First-principles data

Y2Pt3PdZn2 [P3m1] was studied in r2SCAN, where its volume equals 18.5 Å³ per atom.
Within vdW-DF3-opt2, Sn2BO3Br [P321] is found to have a volume of 19.4 Å³ per atom.
C20H10N2 [P-1] (at a pressure of 6 GPa) was studied in r2SCAN+D4 (remark: doubtful: the cell isn't fully relaxed), where its theoretical smallest direct gap equals 0.631 eV.
Pt3SnS8 [P-3m1] was studied in r2SCAN+D3(BJ), where its volume equals 19.6 Å³ per atom.
Sn2ZnO3 [P4mm] was studied in r2SCAN+D3(BJ), where its energy of formation equals -1.33 eV per atom.
PbNi6Cr [P4/mmm] was studied in PBEsol, where its density of states within about 0.2 eV of the Fermi level equals 0.950 states/eV per atom, its spin polarisation near the Fermi level equals 60.46 % and its largest spin moment on one atom equals 1.668 μB.
Within PBEsol, ZnY3N [P4/mmm] is found to have a volume of 20.2 Å³ per atom.
VAsO5 [P4/nmm] was studied in TASK, where its median energy of the optical transitions equals 7.033 eV.
Rb2LiAsF6 [Fm-3m] was studied in HSE06, where its theoretical smallest direct gap equals 6.261 eV.
Within HSE06, In2CaAs [P4/mmm] (remark: without LO-TO splitting) is found to have a top optical phonon of 178 cm⁻¹.
In3Cr2Hf3 [Immm] (moments aligned ferromagnetically) was studied in HSE06, where its theoretical band gap equals 0.00 eV.
Within r2SCAN, LaYSi2O7 [C2/m] (C2 order with 67% unlike pairs) (remark: doubtful) is found to have a hole mass (harmonic mean over directions) of 2.529 m_e.